First-principles data

formula; symmetry; system; theory; remark; result
Co1 In4; No. 229; -; MS0; -; magnetic moment per atom 0.24 μB/atom
Au1 V1; No. 123; -; DFT-r2SCAN; -; "DOS within ~0.2 eV of EF 1.235 states/eV per atom; mean Fermi velocity ⟨vF⟩ 3.447 10⁵ m/s; G_VRH 57.28 GPa; modulus of elasticity (Hill average) 156.3 GPa; single-crystal elastic constant C11 255.6 GPa; single-crystal elastic constant C13 183.8 GPa"
Ag2 Mg3 Sn1 Zr2; No. 69; using the Zr2Ag2In3Sn cell parameters; DFT-HSE06; -; computed energy gap 0.00 eV
La3Pd2Ge2; Immm; -; HSE03+SOC; -; computed energy gap 0.00 eV
La2 Mo4 O15; No. 14; +0.5% (001) biaxial strain; DFT-r2SCAN; -; volume per atom 14.8 A^3/atom
Co3 Mo1 Si5; No. 156; using the MoPt3Si5 cell parameters; DFT-r2SCAN; doubtful: a control may not isolate what it is meant to, or may not be quite as described; "DOS within ~0.2 eV of EF 0.480 states/eV per atom; single-crystal elastic constant C11 165.0 GPa; single-crystal elastic constant C12 13.88 GPa; single-crystal elastic constant C13 -73.10 GPa; single-crystal elastic constant C33 -169.5 GPa; single-crystal elastic constant C44 13.26 GPa"
C4 Ga1 Li1 N4; No. 215; -; DFT-PBEsol; -; εs 2.9
monoclinic gadolinium oxide; -; -; BEEF-vdW; -; largest on-site spin moment 6.761 Bohr magnetons